SCAN+rVV10 gives PdAgSn4 (P4/mmm) a formation energy from the elements of -0.2 eV atom⁻¹. PET-OMat-S (machine-learned potential) predicts that Ir₅RhCo₁₀ intermetallic (C222) has a formation energy from the elements of 0.0 eV atom⁻¹.